First-principles data

B1 TiC, neutral Va_C, 32-atom cell, Ti-rich growth conditions by GGA-PBEsol => defect formation energy -1.0 eV
CuPt-ordered GaP0.5As0.5 (R3m), neutral As_P, vs. pure elements, 28 atoms/cell by PET-OMAD-S+D3(BJ) (machine-learned potential) => defect formation energy 0.2 eV
SnIrO4 (I41md), neutral O_i, vs. pure elements, 24 atoms/cell by GGA-PBEsol => defect formation energy 2.4 eV
ordered Si2.5Ge0.5C2 (Cm), neutral Va_C (site 2 of 2), vs. pure elements, 30 atoms/cell by AM05 (remark: doubtful: it includes the strain energy of another functional's geometry) => defect formation energy 3.2 eV
A15 Nb3Pb (Pm-3n), neutral Pb vacancy, 32-atom cell, Pb-rich by DFT-LDA (remark: doubtful: it includes the strain energy of another functional's geometry) => defect formation energy 4.1 eV
Cs2PtCl6 (Fm-3m), neutral Li_i, vs. pure elements, 36 atoms/cell by SevenNet-0 (machine-learned potential) => defect formation energy -2.4 eV
GeBiSbTe4, neutral Ge-on-Te antisite (next to 3 Bi and 3 Sb) in a sheet, 28-atom cell, from the pure elements by MACE-MPA-0 (machine-learned potential) => defect formation energy 1.3 eV
TiNbMoSi6 (P2), neutral Nb_Ti, vs. pure elements, 36 atoms/cell by PET-OMat-S (machine-learned potential) => defect formation energy 0.1 eV